Calculated properties

When the Pr-Zn compound Pr2Zn17 [R-3m, rhombohedral] is calculated with r2SCAN, the single-crystal elastic constant C11 is 175 GPa, the single-crystal elastic constant C12 is 56.4 GPa, the single-crystal elastic constant C13 is 42.3 GPa, the single-crystal elastic constant C33 is 185 GPa, the single-crystal elastic constant C44 is 60.8 GPa and the single-crystal elastic constant C14 is -1.9 GPa.
We ran r2SCAN on Mg3Pd4In2 [P-3m1] and found that its single-crystal elastic constant C11 is 182 GPa, its single-crystal elastic constant C12 is 82.3 GPa, its single-crystal elastic constant C13 is 62.2 GPa, its single-crystal elastic constant C33 is 174 GPa, its single-crystal elastic constant C44 is 27.9 GPa and its single-crystal elastic constant C14 is -30.7 GPa.
When BaCu2(AsO4)2 [P21/c] is calculated with r2SCAN, the single-crystal elastic constant C44 is 30.6 GPa, the single-crystal elastic constant C55 is 32.3 GPa, the single-crystal elastic constant C66 is 44.5 GPa, the single-crystal elastic constant C15 is -7.7 GPa, the single-crystal elastic constant C25 is 16.7 GPa and the single-crystal elastic constant C35 is -17.2 GPa.
When CoGa3 [Cmcm] is calculated with r2SCAN, the single-crystal elastic constant C11 is 127 GPa, the single-crystal elastic constant C12 is 88.7 GPa, the single-crystal elastic constant C13 is 91.2 GPa, the single-crystal elastic constant C22 is 260 GPa, the single-crystal elastic constant C23 is 76.1 GPa and the single-crystal elastic constant C33 is 141 GPa.